compound; symmetry; case; theory; vacuum work function [eV]
MoPtTiV; No. 216; (110) surface, 6.5 Å thin film; DFT (r2SCAN); 4.63